| formula | symmetry | system | method | remark | total magnetic moment per cell [μB] | largest on-site spin moment [μB] |
|---|---|---|---|---|---|---|
| ordered InSe0.5S0.5 | P-6m2 | Sb on the Se site, 12.5% Sb | PBE+D3(BJ) | doubtful | 0.425 | 0.090 |